Computed values

NbSbO$_4$ in Cm was studied in r²SCAN shifted to the HSE06 gap, where its index of refraction for c-polarized light (589 nm) equals 2.13, its RI at 589 nm (along b) equals 2.16 and its RI (589 nm, ⊥ bc plane) equals 2.25. As measured, NbSbO4 (stibiocolumbite, Pna21) has a refractive index of 2.4588 (at 589 nm, greatest principal value, natural mineral, may contain Ta) and a refractive index of 2.42 (at 589 nm, least principal value).
Within r²SCAN shifted to the HSE06 gap+SOC, SrBi$_3$CuS$_6$ in Pmc2$_1$ is found to have a real part of the refractive index for E ∥ a at 589 nm of 3.98, a RI at 589 nm (along b) of 4.04 and an index of refraction for c-polarized light (589 nm) of 3.34.
CaZrO3 in R3c was studied in r²SCAN shifted to the HSE06 gap, where its ordinary refractive index at 589 nm equals 2.01 and its index of refraction for c-polarized light (589 nm) equals 1.97. Measurements on CaZrO3 (orthorhombic perovskite, Pnma) find a refractive index of 2.05 (at 589 nm, least principal value).
Within r²SCAN+U shifted to the HSE06 gap, In$_2$VO$_5$ in Cmcm is found to have a real part of the refractive index for E ∥ a at 589 nm of 2.16, a RI at 589 nm (along b) of 2.10 and an index of refraction for c-polarized light (589 nm) of 2.09.
tetragonal Ba₂UF₈ in I4/mmm was studied in r²SCAN+U shifted to the HSE06 gap, where its ordinary refractive index at 589 nm equals 1.48 and its index of refraction for c-polarized light (589 nm) equals 1.49.
RbAgFe$_2$Cl$_8$ in C2/m was studied in r²SCAN+U+rVV10 shifted to the HSE06 gap, where its refractive index at 589 nm at 27° to the c axis equals 1.90, its index of refraction at 589 nm along a principal axis tilted 41° from b equals 1.99 and its index of refraction at 589 nm along a principal axis tilted 49° from b equals 2.00.
AuAlSe$_2$ in C2 was studied in r²SCAN+rVV10 shifted to the HSE06 gap, where its index of refraction at 18° to the a-axis for a wavelength of 589 nm equals 2.64, its RI at 589 nm (along b) equals 2.76 and its refractive index at 589 nm at 16° to the c axis equals 3.08.
Bi$_6$O$_7$Cl$_3$F in Pnma was studied in r²SCAN shifted to the HSE06 gap+SOC, where its real part of the refractive index for E ∥ a at 589 nm equals 2.37, its RI at 589 nm (along b) equals 2.51 and its index of refraction for c-polarized light (589 nm) equals 2.36.